Simulation summary

* (101) surface of α-cristobalite SiO2 with 4.9 Q³ silanols per nm², reaction O-Ta(NtBu)(NMe2)2* + NH3 → O-Ta(NtBu)(NH2)(NMe2)* + HNMe2 (co-reactant's ligand exchange; following O-H* + Ta(NtBu)(NMe2)3 → O-Ta(NtBu)(NMe2)2* + HNMe2; the grafted Ta is bonded to one O of the surface), simulation cell of area 1.63 nm²: RPBE//r²SCAN+rVV10 (remark: r2SCAN+rVV10 missed its lab check on barriers; a lower path may exist) activation barrier (from the adsorbed state) 0.91 eV, transition-state energy (relative to the separated reactants) 0.95 eV, reverse barrier (from the adsorbed products) 0.52 eV, overall barrier (largest rise from any state to a later one, desorption included) 0.95 eV